Simulation summary

ωB97M-V//ωB97X-D3(BJ) run on gas-phase dissociation Ru(OAc)3⁺ → Ru(OAc)2 + OAc⁺ (rearranged) (remark: not checked against measurements) finished: dissociation energy (T = 0 K) = 2.74 eV
ωB97M-V//ωB97X-D3(BJ) run on reaction OsF⁺(g) → Os(g) + F⁺(g) (remark: not checked against measurements; includes a large, rough spin-orbit shift) finished: dissociation energy (T = 0 K) = 12.88 eV
ωB97M-V//ωB97X-D3(BJ) run on WOI2⁺ → WI2⁺ + O (gas phase) (remark: not checked against measurements) finished: dissociation energy (T = 0 K) = 6.98 eV
ωB97M-V//ωB97X-D3(BJ) run on gas-phase dissociation RhCp(CO)(OH2)⁻ (in loosely held pieces) → Rh(CO)(OH2) + Cp⁻ (remark: not checked against measurements) finished: dissociation energy (T = 0 K) = 2.17 eV
ωB97M-V//ωB97X-D3(BJ) run on gas-phase dissociation AlCl(NMe2)⁺ → Al(NMe2) + Cl⁺ (remark: not checked against measurements) finished: dissociation energy (T = 0 K) = 9.19 eV
ωB97M-V//ωB97X-D3(BJ) run on dissociation of HfCl3(NCO)⁺ into HfCl3⁺ and NCO in the gas phase (remark: not checked against measurements) finished: dissociation energy (T = 0 K) = 2.13 eV
ωB97M-V//ωB97X-D3(BJ) run on gas-phase dissociation W(NtBu)⁺ → W + NtBu⁺ (rearranged) (remark: not checked against measurements; unsure, as CCSD(T) disagrees; a ground state's spin is unsure) finished: dissociation energy (T = 0 K) = 4.63 eV
ωB97M-V//ωB97X-D3(BJ) run on SiHBrI + F⁺ dissociation channel of isolated SiHFBrI⁺ (remark: not checked against measurements) finished: dissociation energy (T = 0 K) = 13.99 eV
ωB97M-V//ωB97X-D3(BJ) run on the gas-phase dissociation SiMe2(OSiH3)⁻ → SiMe(OSiH3) + CH3⁻ (remark: not checked against measurements) finished: dissociation energy (T = 0 K) = 3.40 eV
ωB97M-V//ωB97X-D3(BJ) run on gas-phase elimination of an atomic oxygen anion from CrOCl⁻ to leave CrCl (remark: not checked against measurements; unsure, as CCSD(T) disagrees) finished: dissociation energy (T = 0 K) = 5.12 eV
ωB97M-V//ωB97X-D3(BJ) run on the gas-phase dissociation MoOCl3⁻ → MoOCl2 + Cl⁻ (remark: not checked against measurements) finished: dissociation energy (T = 0 K) = 2.87 eV
ωB97M-V//ωB97X-D3(BJ) run on BBr2 + H⁺ dissociation channel of isolated BHBr2⁺ (remark: not checked against measurements) finished: dissociation energy (T = 0 K) = 7.41 eV
ωB97M-V//ωB97X-D3(BJ) run on gas-phase dissociation W(NtBu)2⁺ → W(NtBu) + NtBu⁺ (rearranged) (remark: not checked against measurements) finished: dissociation energy (T = 0 K) = 4.49 eV
ωB97M-V//ωB97X-D3(BJ) run on the gas-phase dissociation AsH(vinyl)⁺ → AsH + C2H3⁺ (remark: not checked against measurements) finished: dissociation energy (T = 0 K) = 3.39 eV
ωB97M-V//ωB97X-D3(BJ) run on gas-phase dissociation BH3(NMe3)⁺ → BH2(NMe3) + H⁺ (remark: not checked against measurements) finished: dissociation energy (T = 0 K) = 9.09 eV
ωB97M-V//ωB97X-D3(BJ) run on SnHCl3⁺ → SnCl3⁺ + H (gas phase) (remark: not checked against measurements) finished: dissociation energy (T = 0 K) = 0.65 eV
ωB97M-V//ωB97X-D3(BJ) run on the gas-phase dissociation Sn(GeH3)Cl3⁺ → SnCl3 + GeH3⁺ (remark: not checked against measurements) finished: dissociation energy (T = 0 K) = 0.71 eV
ωB97M-V//ωB97X-D3(BJ) run on gas-phase dissociation Nb(NtBu)F⁻ → NbF + NtBu⁻ (remark: not checked against measurements; a ground state's spin is unsure) finished: dissociation energy (T = 0 K) = 6.14 eV
ωB97M-V//ωB97X-D3(BJ) run on gas-phase dissociation CH2tBu⁺ (rearranged) → CH3C(CH)(CH3)2 + H⁺, parent molecule: neopentyl radical (remark: not checked against measurements; a ground state's spin is unsure) finished: dissociation energy (T = 0 K) = 11.71 eV
ωB97M-V//ωB97X-D3(BJ) run on loss of neutral PF3 from Ru(CO)3(PF3)⁻ to form Ru(CO)3⁻ in the gas phase (remark: not checked against measurements) finished: dissociation energy (T = 0 K) = 2.09 eV
ωB97M-V//ωB97X-D3(BJ) run on the gas-phase dissociation SnF2⁻ → SnF⁻ + F (remark: not checked against measurements) finished: dissociation energy (T = 0 K) = 5.23 eV
ωB97M-V//ωB97X-D3(BJ) run on gas-phase dissociation Ta(NtBu)(NH2)3⁻ → Ta(NtBu)(NH2)2 + NH2⁻ (remark: not checked against measurements; the ion is at best metastable) finished: dissociation energy (T = 0 K) = 3.42 eV
ωB97M-V//ωB97X-D3(BJ) run on the gas-phase dissociation GaF(NH2)⁺ → GaF⁺ + NH2 (remark: not checked against measurements) finished: dissociation energy (T = 0 K) = 3.90 eV
ωB97M-V//ωB97X-D3(BJ) run on the gas-phase dissociation Ti(GeH3)Cl3⁻ → TiCl3⁻ + GeH3 (remark: not checked against measurements) finished: dissociation energy (T = 0 K) = 2.22 eV